O interstitial in amorphous In-Zn-O (In:Zn = 2:1) (at a site where it rests at charge 0 as a peroxide ion, with O bonded to In at 2.11 Å, In at 2.23 Å, and O bonded to Zn at 1.97 Å, In at 2.20 Å) was studied in DFT (r2SCAN) (remark: a learned potential made the glass; not checked against measurements, and a related check on crystals missed; one site in one model; includes a lasting rearrangement of the glass), where its trap level E_t − E_v (2-/0) equals 0.30 eV.
Within DD-RSH-CAM, an interstitial molybdenum atom in baddeleyite (zirconium dioxide) is found to have a closest molybdenum–oxygen distance, charge state -1 of 2.10 Å and a closest molybdenum–oxygen distance, charge state -2 of 2.14 Å.
Within rev-vdW-DF2, an ordered monolayer of the sulfonic acid C18H38O3S (R-SO3H → RSO3* + H*, R = octadecyl, H* on a surface anion) on bare tetragonal SrTiO3(001), TiO2-ended (2.2 molecules per nm², 2 per cell) (remark: this kind of calculation missed its lab check; such tilts were far too large) is found to have an average angle between the molecular tails and the surface normal of 65.5 degrees.
Within RPBE//rev-vdW-DF2, AlI₃* on Al/Ni-terminated NiAl(110) bearing 1.2 pre-adsorbed N,N′-diisopropylacetamidinate (iPr-amd) ligands per nm² (1.64 nm² cell, iPr-amd: N,N'-diisopropylacetamidinate) (remark: the same calculation in rev-vdW-DF2 missed its lab check on clean surfaces; a bond is so stretched that an adsorbate may be little more than its pieces; an adsorbed state may be short-lived; it may split as it lands; the clean surface's cell may differ in width) is found to have an E_ads − E_ads(clean surface), positive if weaker of 1.36 eV.
Within DFT (r2SCAN), Mn migration by the interstitial mechanism in cubic Y2O3 (Ia-3) (path: the lowest for long-range travel, charge +2) (remark: a rival form or path lies close; the supercell may bias an open shell's anisotropy; not checked against measurements) is found to have a minimum ∂E_m/∂ε_biax over orientations, (001) plane, tensile strain positive of -28 meV/%, a maximum ∂E_m/∂ε_biax over orientations, (001) plane, tensile strain positive of 39 meV/%, a minimum strain derivative of the migration barrier over orientations, uniaxial stress along [110] (tensile strain positive) of -58 meV/% and a (∂E_m/∂ε)_max over orientations, uniaxial stress along [110], tension positive of 67 meV/%.
the gas-phase dissociation SbMe2(NHtBu) → SbMe2 + NHtBu was studied in PBE0-D3(BJ)//ωB97X-D3(BJ) (remark: not checked against measurements), where its D_0 equals 2.45 eV.
Within ωB97M-V//PBE0-D3(BJ), the gas-phase reaction AuMe3(NCMe) → AuMe3 + MeCN (NCMe: acetonitrile) (remark: this method missed its lab check) is found to have a Gibbs energy change on reaction at 500 K and 1 bar of 7 kJ/mol and a Gibbs energy change on reaction at 700 K and 1 bar of -24 kJ/mol.
Within r2SCAN ΔSCF on r2SCAN+rVV10 geometries, a C atom (bonded to 3 H and C) of intact adsorbed butanal on amorphous Si₂N₂O (NH₂: 1.7 nm⁻², OH: 3.4 nm⁻², NH: 3.4 nm⁻²) (coverage 0.85 per nm²) (remark: not checked against measurements; one small patch, and a learned potential made the glass; the surface is metastable, as it has a lower form) is found to have a core-level C 1s binding-energy shift (relative to C bonded to 3 H and C in gaseous butanal) of -0.86 eV, an initial-state part of the C 1s shift (relative to C bonded to 3 H and C in gaseous butanal) of -0.05 eV and a final-state (screening) part of the C 1s shift (relative to C bonded to 3 H and C in gaseous butanal) of -0.81 eV.
Within TASK, a Ge dangling bond (backed by two Si and one Ge) with N in place of the Ge near the interface of SiO2 on relaxed Si0.25Ge0.75(001) (0.9 Å into the Si0.25Ge0.75 from interface 1) (remark: one site in one model; a metastable level in HSE06; the same calculation in HSE06 missed its lab check) is found to have a 0/-1 trap level above the Si₀.₂₅Ge₀.₇₅ valence band edge of 0.60 eV and a -1/-2 trap level above the Si₀.₂₅Ge₀.₇₅ valence band edge of 0.74 eV.
Within DFT (r2SCAN), mode I cleavage on (011̄2) in trigonal silicon dioxide (P3₁21) (α-quartz structure, cut between atomic planes 0.23 Å apart, with O outermost on one side and Si on the other) (remark: the indices depend on the axes' setting, which may be turned 180° about c from the usual one) is found to have a rigid-body separation energy E_sep at a crack opening of 1.4 Å of 5.797 J m-2, a rigid-body separation energy E_sep at a crack opening of 1.9 Å of 6.799 J m-2, a rigid-body separation energy E_sep at a crack opening of 2.6 Å of 6.832 J m-2 and a rigid-body separation energy E_sep at a crack opening of 3.6 Å of 6.912 J m-2.
SiH(CH₃)₃* → SiH(CH₃)₂* + CH₃* on Cu(111) was studied in optB88-vdW//rev-vdW-DF2 (remark: the same calculation in rev-vdW-DF2 missed its lab check; a lower path, on which other bonds change too, may exist; only an estimate, as no saddle converged), where its energy barrier for the surface reaction from the adsorbed initial state equals 1.30 eV and its E_TS − E(gas-phase reactant) equals 0.67 eV.
a short-circuited Ir(110)/ZrO₂(100)/Ir(110) capacitor with a tetragonal (P42/nmc) film (8 cation planes thick, clamped to the polar phase's lattice, pseudocubic indices, fourfold axis in the plane along the polar phase's long axis, fcc Ir strained to fit the film, abrupt single-domain model) was studied in TASK on r2SCAN+rVV10 geometries (remark: the same calculation in HSE06 missed its lab check), where its Φ_Bn averaged over both interfaces equals 2.23 eV and its average p-type Schottky barrier height of the two interfaces equals 3.10 eV.
Interstitial F in HfC (Fm-3m) (most stable site, F takes a site of C and pushes that atom out, F next to 6 Hf and 1 C, host C displaced off the lattice sites, F taken from HF with release of H2) was studied in RPBE on rescaled r2SCAN geometries (remark: not checked against measurements), where its dissolution energy neglecting zero-point vibrations equals 3.30 eV and its impurity solution energy after r2SCAN zero-point correction equals 3.25 eV.
the antipolar Pbca phase of ZrO₂ with 6.25% Ce substitution on the cation sublattice (clamped to the polar phase's (111) plane at +1% biaxial strain, in its own lowest orientation, one quasi-random Zr30Ce2O64 cell) was studied in r2SCAN+rVV10 (remark: not checked against measurements), where its ΔE vs. polar Pca21 film equals -6.6 meV per formula unit.
Within LAK ΔSCF on r2SCAN geometries, a Ga atom (neighbours O at 1.81, 1.83, 1.86 and 1.91 Å; nearest metal Zn at 2.88 Å) in amorphous InGaZnO_x (In/Ga/Zn molar ratio 1/3/6) (defect-free, quenched sample 5) (remark: not checked against measurements; a learned potential made the glass) is found to have an E_B(Ga 2p) − ⟨E_B(Ga 2p, defect-free film)⟩ of 0.19 eV.
the aqueous cleavage of the Si-Si bond of SiH(OSiH3)(SiH3)-SiH3 (a cluster model of silicon's native oxide) by HF2⁻ with NH4⁺ (3 further explicit waters, etchant at 1 mol/L, its parts already together, associative path) was studied in LC-ωPBE-D3(BJ)/SMD//B3LYP-D4 (remark: this method missed its lab check), where its Gibbs free energy change from the separated reactants to the product complex at 25 °C equals -81.8 kJ/mol.
Tc on Zn's site in wurtzite ZnO (P63mc) (charge +2, spin 1/2, about Cs symmetry, nucleus: Zn with 4 O at 1.92 to 2.10 Å, 3.04 Å from the atom with the most spin, mean of 2 alike) was studied in DD-PBE0 on HSE06 geometries (remark: the ground state is unsure), where its ⁶⁷Zn quadrupolar coupling constant C_Q equals 31.4 MHz and its Voronoi spin population of the atom equals 0.002 electrons.
the second transition state in the aqueous cleavage of the Si-Sb bond of Si(OH)3-SbH2 (a cluster model of antimony-doped silicon) by water (3 further explicit waters, in pure water, associative path; at this point: Si-Sb breaks and H transfer) was studied in ωB97M-V/SMD//B3LYP-D4, where its Wiberg bond index (WBI) for the Si-Sb bond to the departing group equals 0.30, its intrinsic atomic orbital (IAO) charge on the Si center equals 1.83 e and its IAO partial charge of the leaving antimony atom equals -0.44 e.
H loss from Si₃H₈* to give SiH₃SiH₂SiH₂* and H* on the Si-terminated (111) facet of NiSi₂ already carrying 15.6 Ni adatoms per nm² (1.15 nm² cell) was studied in harmonic transition-state theory on optB88-vdW//rev-vdW-DF2 (remark: the same calculation in rev-vdW-DF2 missed its lab check on clean surfaces' barriers; an adsorbate has partly split; an adsorbed state may be short-lived), where its log10 of the backward rate constant in site⁻¹ s⁻¹ at 300 °C and unit coverages equals 8.1.
Within HSE06-D3(BJ)//r2SCAN+rVV10 with a ωB97M-V cluster correction, the etch step (*GeH)(*Si)2Si(OH) + H2O(g) → (*GeH)(*Si)Si(OH)2 + *SiH (H2O breaking the Si-Si back bond) on H-terminated Si₀.₅Ge₀.₅(100)-(2×1) with one H per dimer atom (at the Si that starts bonded to O at 1.66, Si at 2.35, Si at 2.36 and Ge at 2.47 Å, whose 2.36 Å bond breaks, 1.22 nm² cell) (remark: r2SCAN+rVV10 missed its lab check on barriers; one random arrangement of the alloy) is found to have a reaction barrier measured from the adsorbed initial state of 1.61 eV, a ΔE‡ measured from the separated reactants of 1.15 eV and a reverse barrier of 1.67 eV.
the cleavage of the Si–Si bond in the Si cluster model SiF₃-SiH(SiH₃)₂ by aqueous HF₂⁻ (3 further explicit waters, etchant at 1 mol/L, associative path) was studied in ωB97M-V/SMD//B3LYP-D4 (remark: this method missed its lab check), where its ΔE_el(separated reactants → product complex) equals -223.4 kJ/mol.
cubic SrTiO₃ (Pm-3m) with a 6.25% Ta fraction on the Ti sublattice (1.0×10²¹ cm⁻³) (periodic array of neutral dopants, at the undoped r2SCAN lattice, no spin-orbit coupling) was studied in TASK on r2SCAN geometries (remark: not checked against measurements; forms that distort the whole host were lower), where its no. of mobile electrons per dopant atom equals 1.
the reaction H2* → 2 H* on Si-terminated TaSi2(10-12) precovered with 15.7 H per nm² (1.53 nm² cell) was studied in RPBE//rev-vdW-DF2 (remark: the layer has a lower arrangement that the search missed; the surface itself rearranges; counts from the reactant's rearranged layer; the search may have missed a lower arrangement of the layer; DFT didn't follow the whole path; the clean surface's value is doubtful), where its ΔE_a,app (covered − clean), with gas-phase reference states equals 0.48 eV.
Within PBEsol on HSE06 geometries, osmium on the gallium site in gallium(III) nitride (charge 0, spin 1/2, about Cs symmetry, nucleus: Ga with 4 N at 1.94 to 1.97 Å, 3.32 Å from the atom with the most spin, mean of 2 alike) is found to have a ⁶⁹Ga quadrupole coupling constant of 5.37 MHz and a Voronoi spin population of the atom of 0.005 electrons.